AlCl3 + CH3OH → Al(CH3O)Cl2 + HCl (gas-phase protonolysis) by r2SCAN-D4//ωB97X-D3(BJ) → reaction enthalpy at 298 K 14.5 kJ/mol
gas-phase reaction Si(CH3)3(OCH3) + Si(NH2)4 → Si(CH3)3(NHSi(NH2)3) + CH3OH, second reactant: a molecular model of an amino group; surface modeled: silicon nitride by CCSD(T)//ωB97X-D3(BJ) (remark: not checked against measurements) → reaction enthalpy at 298 K 35.8 kJ/mol